Within RPBE//rev-vdW-DF2, POF3* dissociation to PF3* + O* at the (111) surface of rhodium (remark: the reactant is unbound in this method, so this means little) is found to have an activation energy from the adsorbed reactant of 0.09 eV. Within RPBE, Cu_Al at the (112)[1-10] symmetric tilt grain boundary in θ-CuAl2 (antisite coverage of 1 atom per 0.83 nm²) (remark: not checked against measurements) is found to have an energy of the solute at its most stable segregation site minus that on a substitutional site in bulk CuAl2 of -0.66 eV. Within CCSD(T)//ωB97X-D3(BJ), gaseous GaMe2(OEt) (name: ethoxodimethylgallium) (remark: not checked against measurements; the ion is at best metastable) is found to have an adiabatic electron affinity E_ea of 0.03 eV and an anion VDE of 0.96 eV. The reaction Si-H* + Ru(dmbd)(CO)3 → Si-Ru(CO)3(dmbd·H)* (Ru(dmbd)(CO)3 = tricarbonyl(2,3-dimethylbutadiene)ruthenium) on H-terminated Si(100)-(2×1), one H per surface dimer atom (cell footprint 1.18 nm²) was studied in HSE06-D3(BJ)//r2SCAN+rVV10 (remark: r2SCAN+rVV10 missed its lab check on barriers; the saddle may be that of another motion), where its activation energy from the adsorbed state equals 1.44 eV and its energy of the transition state with respect to the separated reactants equals 0.77 eV. Substitutional Y on the Ta site in θ-tantalum(III) nitride was studied in r2SCAN meta-GGA (remark: a doubtful electronic state; not checked against measurements), where its relaxation volume equals 6.2 Å^3, its site-projected magnetic moment at the solute, μ_solute equals 0.1 Bohr magnetons, its ΔM_tot (defective minus pristine cell) equals 1.0 Bohr magnetons, its strain derivative of the formation energy under tensile biaxial strain in the (001) plane equals -266 meV/% and its strain coefficient of the formation energy for uniaxial stress along [100], tension positive equals -94 meV/%. Substitutional Co on the Hf site in monoclinic hafnium dioxide in P2_1/c (spin-polarized, total moment 3 μB at charge state +2 and 2 μB at charge state +1, not the lowest-energy structure but a metastable one at charge state +1) was studied in DD-r2SCAN (remark: the same atoms are lower as another defect; the spin is unsure; the host itself traps this carrier about as well), where its E(+2/+1) - E_VBM equals 0.90 eV and its E_CBM - E(+2/+1) equals 5.68 eV. Within HSE06 hybrid DFT, a Si dangling bond (backed by three Si, a centre of the Pb family) near the interface of SiO2 on Si0.75Ge0.25(110) coherently strained to Si (0.9 Å into the Si0.75Ge0.25 from interface 1, total charge 0, reaction: Si• + H2O → Si-OH + H) (remark: one path at one site in one model; the bonds that change differ from those named; the released atom ends up bonded, not free; not checked against measurements) is found to have a barrier height for the reverse reaction of 0.75 eV. polar orthorhombic (Pca21) ZrO2 with Al on 12.5% of the cation sites and compensating vacancies on 3.12% of the O sites, with the dopants filling adjacent cation planes in turn, normal to the polar phase's b axis (stress-free, Zr28Al4O62 cell, single domain, axis 1 the long one and 3 along the polarization as counted from fluorite) was studied in HSE06 hybrid DFT (remark: not checked against measurements; the polar phase is strongly distorted), where its C11 equals 276 GPa, its C22 equals 396 GPa, its C33 equals 400 GPa, its C23 equals 127 GPa, its C13 equals 86 GPa and its C12 equals 104 GPa. Within r2SCAN+rVV10, an unsupported 8-cation-layer Hf0.5Zr0.5O2 (100) slab cleaved from the tetragonal P42/nmc phase (indexing cell 3.6 × 3.6 × 5.2 Å, alternate-plane Hf/Zr order, substitution per face: 1 × (2 F for one O) per 37 Å²) (remark: not checked against measurements; it may have no barrier to the lower form; only metastable) is found to have an avg. bond length of surface F (bound to 1 cation) of 1.91 Å, an average Bader charge of surface F bonded to 1 cation of -0.70 e, an avg. bond length of surface F (CN = 2) of 2.22 Å, a ⟨q_Bader⟩ of surface F_2c of -0.79 e, an avg. bond length of surface O (CN = 3) of 2.10 Å and a ⟨q_Bader⟩ of surface O_3c of -1.29 e. Within DFT-LDA, (Be, Ge)-codoped w-AlN with Be on 12.5% and Ge on 12.5% of cation sites (cell and ions relaxed to zero stress, single Al36Be6Ge6N48 SQS cell) (remark: the same calculation in r2SCAN+rVV10 missed its lab check) is found to have a piezoelectric coupling coefficient k_t^2 of 5.9 %. Within LAK on r2SCAN geometries, an O atom (bonded to 4 Zn at 1.92 to 1.99 Å) in amorphous In-Ga-Zn oxide (In:Ga:Zn = 1:1:4) (defect-free, quenched sample 2) (remark: such values missed their lab check; a learned potential made the glass) is found to have an electric quadrupole coupling constant C_Q of the O-17 nucleus of -0.56 MHz. Interstitial Au in 4H-SiC in P63mc was studied in r2SCAN with HSE06 band edges (remark: a lower state may be missing; a charge may not be stable; such peaks were too low in GaN), where its emission peak energy for radiative hole capture in charge state 0 equals 1.20 eV. the surface reaction CCHCHCHC(C)CHC(ads) + O(ads) → CCHC(C)CHCCHC(ads) + OH(ads) on Ru(10-11) was studied in optB88-vdW//rev-vdW-DF2 (remark: not checked against measurements), where its ΔE of reaction with adsorbates at infinite separation equals 0.20 eV. the sixth transition state in the aqueous cleavage of the Si-Si bond of Si(NH2)3-SiH3 (a cluster model of silicon-rich nitride) by HF (3 further explicit waters, etchant at 1 mol/L, associative path; at this point: H transfer) was studied in ωB97M-V/SMD//B3LYP-D4, where its net atomic charge of the silicon centre from intrinsic atomic orbitals equals 1.82 e and its intrinsic atomic orbital (IAO) charge of the departing silicon equals -0.04 e. gaseous SiF(NH3) (name: amminefluorosilicon) was studied in CCSD(T)//ωB97X-D3(BJ) (remark: not checked against measurements), where its ionization energy without geometry relaxation equals 6.06 eV, its IP_ad equals 5.92 eV, its adiabatic electron affinity (anion is a weakly bound complex of fragments) equals 0.33 eV and its vertical electron detachment energy of the weakly bound anionic fragment complex equals 1.18 eV. Within r2SCAN meta-GGA, Lu3Os in Pnma (r2SCAN structure, axes c < a < b) is found to have an average Fermi velocity of 2.84 ×10⁵ m/s.